DFT results

Task: estimate the isotropic Eliashberg theory in PBEsol with spin-orbit coupling result for beta-tin (mu star: 0.09).
Answer: superconducting temperature by isotropic Eliashberg theory with spin-orbit coupling 4.1 K and superconducting gap with spin-orbit coupling 0.670 meV

Q: What does isotropic Eliashberg theory in PBEsol with spin-orbit coupling give for cubic lead (Pb) (space group Fm-3m) (mu star: 0.09)?
A: The superconducting temperature by isotropic Eliashberg theory with spin-orbit coupling is 7.9 K and the superconducting gap with spin-orbit coupling is 1.58 meV.